Calculated properties

DFT-r2SCAN predicts that SrScTiPt$_{2}$ (No. 119) has a ΔE$_{f}$ of -0.93 eV atom⁻¹.
r²SCAN+rVV10 gives C$_{10}$H$_{8}$ClNO (No. 2) a first-neighbor distance r(H–O) of 0.98 Å, a first-neighbor distance r(C–H) of 1.08 Å, a first-neighbor distance r(C–N) of 1.30 Å, a nearest-neighbour spacing d(C–C) of 1.37 Å and a first-neighbor distance r(C–Cl) of 1.75 Å.
DFT-r2SCAN gives Li$_{4}$PaSe$_{4}$ (No. 12) a ΔE$_{f}$ of -1.51 eV atom⁻¹.
DFT-HSE06 predicts that Cu$_{2}$ZnF$_{6}$ (No. 58) has a calculated energy band gap of 4.81 eV.
r²SCAN+rVV10 predicts that C$_{16}$H$_{16}$I$_{2}$O$_{14}$Zn$_{2}$ (No. 5) has an n-type DOS effective mass of 17 mₑ, a 300 K effective density of conduction-band states N$_{C}$ of 1.7e+21 cm^-3, an energy separation between the two lowest conduction bands of 0.19 eV, a m$_{h}$* of 6.8 mₑ, a hole DOS effective mass of 5.6 mₑ and an effective DOS N$_{v}$ (T = 300 K) of 3.3e+20 cm^-3.
r²SCAN+rVV10 shifted to the HSE06 gap gives NbSe$_{2}$Br$_{2}$ (No. 2) a RI (long-wavelength limit) of 2.60, an optical dielectric constant of 6.78, a n(589 nm) of 2.87, an optical anisotropy Δn in the long-wavelength limit of 0.212, a birefringence at 589 nm of 0.344 and a photon energy at which the direct absorption coefficient reaches 1 μm⁻¹ of 2.02 eV.
r²SCAN+rVV10 gives SnGeS2 (Pm) a mean atomic volume of 23.3 A^3/atom.
DFT-r2SCAN gives Sr$_{2}$Au$_{4}$Zn$_{3}$Al (No. 115) a principal component of the electric field gradient at the strontium site of -0.78 ×10²¹ V/m², a Sr-site field-gradient asymmetry parameter of 0.90, a magnitude of the Sr quadrupole coupling constant of 5.75 MHz, a highest Sr NQR frequency of 0.892 MHz, a principal component of the electric field gradient at the aluminum site of -0.12 ×10²¹ V/m² and an Al-site field-gradient asymmetry parameter of 0.00.
r²SCAN+rVV10 predicts that La$_{4}$BiTe$_{3}$ (No. 139) has a density of states at the Fermi level with spin-orbit coupling of 0.58 per eV per atom.
DFT-r2SCAN predicts that LiNb$_{8}$O$_{10}$ (No. 141) has a real relative permittivity (n² − k²) at 633 nm of 9.6 and an absorptive part ε$_{2}$ of the complex permittivity for 633 nm light of 4.5.
r²SCAN shifted to the HSE06 gap predicts that Na$_{3}$PdIn$_{2}$O$_{6}$ (No. 12) has an index of refraction at 589 nm almost perpendicular to the ab-plane of 2.05, a principal refractive index at 589 nm (17° from b) of 2.24 and a refractive index at 589 nm in a direction 17° from the a axis of 2.31.
r²SCAN shifted to the HSE06 gap predicts that CaZr(AsO$_{4}$)$_{2}$ (No. 12) has a photon energy at which the direct absorption coefficient reaches 1 μm⁻¹ of 6.05 eV, a calculated energy difference ΔE (absorption onset minus band gap) of 1.10 eV, a photon energy at which the direct absorption coefficient reaches 10 μm⁻¹ of 6.47 eV, a linear absorption coefficient (direct transitions, 589 nm) of 0.00 per μm and a theoretical maximum power conversion efficiency of a 0.5 μm thick solar cell from direct absorption of 0.0 %.
r²SCAN+rVV10 predicts that TlBCl4 (P-421c) has a conduction-band effective mass of 1.00 mₑ.
DFT-r2SCAN predicts that Ni$_{2}$IrSe$_{4}$ (No. 74) has a n(Ni 3d) per atom summed over filled states of 8.7, a centroid of the occupied Ni 3d PDOS (E$_{F}$ = 0) of -2.21 eV, a n(Ir 5d) per atom summed over filled states of 7.7, a centroid of the occupied Ir 5d PDOS (E$_{F}$ = 0) of -3.06 eV, a n(Se 4p) per atom summed over filled states of 4.4 and a centroid of the occupied Se 4p PDOS (E$_{F}$ = 0) of -4.17 eV.
r²SCAN+rVV10 gives PaS$_{3}$ (No. 11) a mean atomic volume of 23.2 A^3/atom.
DFT-r2SCAN predicts that NbNi$_{9}$In$_{2}$ (No. 123) has a free-carrier plasma frequency of 2.51 eV, a root-mean-square Fermi velocity of 2.28 ×10⁵ m/s, a ρ·λ of 23.0 ×10⁻¹⁶ Ω m², a min. plasma freq. of 2.11 eV, a maximum Drude plasma frequency of 2.68 eV and a resistivity × MFP along the best axis of 20.9 ×10⁻¹⁶ Ω m².